crystal, case, method, remark, result
OH-terminated amorphous SiO2 (4.1 OH nm⁻²), "reaction Ru(tmm)(CO)3 → Ru(tmm)(CO)2* + CO (Ru(tmm)(CO)3 = tricarbonyl(trimethylenemethane)ruthenium) at a full inhibitor layer of (dimethylamino)dimethyl(octyl)silane (bound by SiMe2(nOct)(NMe2) + H* → SiC10H23* + C2H7N; 2.8 per nm²), lateral cell area 1.45 nm², under 10 Pa of gas", transition-state theory on ωB97M-V//r2SCAN+rVV10, "not checked against measurements; from a constrained structure, not a true saddle; one patch of a glass that a learned potential made; the final products' energy is unknown; the slab has a lower form; with estimated vibrations", "lg(r_net / s⁻¹) per site, competing pathways excluded, T = 150 °C -38.2; lg(r_net / s⁻¹) per site, competing pathways excluded, T = 250 °C -31.2; lg(r_net / s⁻¹) per site, competing pathways excluded, T = 350 °C -26.5"
"OH-covered m-HfO2(-111) (terminal hydroxyls: 2.3 nm⁻², bridging hydroxyls: 2.3 nm⁻²)", "reaction Ru(tmm)(CO)3 → Ru(tmm)(CO)2* + CO (Ru(tmm)(CO)3 = tricarbonyl(trimethylenemethane)ruthenium) at a full inhibitor layer of (dimethylamino)trimethylsilane (bound by SiMe3(NMe2) + H* → SiC3H9* + C2H7N; 3.1 per nm²), less one molecule per cell,, lateral cell area 1.31 nm², under 10 Pa of gas", transition-state theory on optB88-vdW//r2SCAN+rVV10, not checked against measurements; the reference layer relaxed to a lower form; with estimated vibrations, "lg(r_net / s⁻¹) per site, competing pathways excluded, T = 150 °C -21.9; lg(r_net / s⁻¹) per site, competing pathways excluded, T = 250 °C -17.9; lg(r_net / s⁻¹) per site, competing pathways excluded, T = 350 °C -15.1"
clean TiN(100) surface, "GaCl3 adsorbed on a full inhibitor layer of butanethiol (bound by BuSH → C4H9S* + ½ H2; 5.6 per nm²), less one molecule per cell,, lateral cell area 1.78 nm², under 10 Pa of gas", transition-state theory on rev-vdW-DF2//r2SCAN+rVV10, not checked against measurements; the reference layer relaxed to a lower form; with estimated vibrations, "log10 of the equilibrium fractional coverage of the molecular (non-dissociated) precursor state at 250 °C, ignoring its reactions -9.1"
clean Ru(0001) surface, "reaction Ru(tmm)(CO)3 → C7H5O3Ru* + H* (by C-H scission; Ru(tmm)(CO)3 = tricarbonyl(trimethylenemethane)ruthenium) at a full inhibitor layer of FC6H4NH2 (bound by FC6H4NH2 → C6H5NF* + ½ H2; 2.5 per nm²), less one molecule per cell,, 1.57 nm² surface unit cell", r2SCAN+rVV10, not checked against measurements; the top may be a constrained point on the way into the layer, "transition-state energy referenced to the reactants at infinite separation -0.23 eV; ΔETS = ETS(with inhibitor) − ETS(without inhibitor), best site on each surface 3.40 eV"